r2SCAN molecular dynamics predicts that the recoil ejection of S from the surface of clean Cu(111) surface after addition of 9.1 S/nm² (kick along the outward normal to the S atom, which has 3 S-Cu bonds to the surface and is outermost, 0.66 nm² cell at 0 K, one trajectory after a recoil of 6.884 eV) has a kinetic energy of S along the surface normal at t = 8.45 fs of 5.93 eV, a kinetic energy of S along the surface normal at t = 18.21 fs of 3.90 eV, a kinetic energy of S along the surface normal at t = 30.67 fs of 2.14 eV, a kinetic energy of S along the surface normal at t = 44.03 fs of 1.27 eV, a kinetic energy of S along the surface normal at t = 68.84 fs of 0.57 eV and a kinetic energy of S along the surface normal at t = 98.54 fs of 0.31 eV.

r2SCAN molecular dynamics gives the recoil ejection of S from the surface of one-layer MoS₂ bearing 5.7 added O atoms per nm² (kick along the outward normal to the S atom, which has 2 S-Mo and 1 S-S bonds to the surface and lies 4.55 Å below the highest atom, 1.40 nm² cell at 0 K, one trajectory after a recoil of 6.802 eV) a kinetic energy of S along the surface normal at t = 96.85 fs of 1.02 eV, a kinetic energy of S along the surface normal at t = 117.7 fs of 0.98 eV and a kinetic energy of S along the surface normal at t = 138.7 fs of 0.94 eV.